DFT results

wurtzite-stannite copper zinc silicon selenide | HISS | theoretical band gap by HISS 2.15 eV | theoretical excess of the least direct gap over the band gap by HISS 0.00 eV [measured: band gap 2.2 eV (wurtz-stannite, indirect, E parallel to c, extrapolated to 0 K)]
scandium tellurate (Sc2TeO6) (space group P321, no. 150) | HISS | theoretical band gap by HISS 5.89 eV | theoretical excess of the least direct gap over the band gap by HISS 0.10 eV